Simulation summary

ordered CoGa0.75Al0.25 (R-3m, rhombohedral) by LDA -> electronic DOS in a window of about ±0.2 eV centered on the Fermi energy 0.667 states/eV per atom
Ga2Hf6C (P4/mmm, tetragonal) by r2SCAN-L -> theoretical electronic band gap 0.00 eV
C18H4Cl4As4S4 (P-1, triclinic), +3% [001] uniaxial strain by HSE06+D3(BJ) -> theoretical lowest direct band-gap energy E_dir 1.607 eV
CaSrTi2O6 (I-42m), at 4 GPa by r²SCAN -> theoretical lowest direct band-gap energy E_dir 2.672 eV